Simulation summary

When a recoiling Ga atom in InGaAs2 (CuAu-ordered zinc blende structure, bonded to 4 As, 144-atom cell at 0 K, kicked along [-0.41 -1 -0.02], 41° from pointing at a bonded neighbour, on a line that passes 1.3 Å from the As atom 4.7 Å ahead) is calculated with r2SCAN molecular dynamics, the maximum PKA displacement at a recoil energy of 6.91 eV is 2.43 Å, the maximum PKA displacement at a recoil energy of 8.29 eV is 2.68 Å, the maximum PKA displacement at a recoil energy of 9.95 eV is 2.86 Å, the maximum PKA displacement at a recoil energy of 11.9 eV is 3.16 Å, the maximum PKA displacement at a recoil energy of 14.3 eV is 3.61 Å and the maximum PKA displacement at a recoil energy of 17.2 eV is 3.73 Å.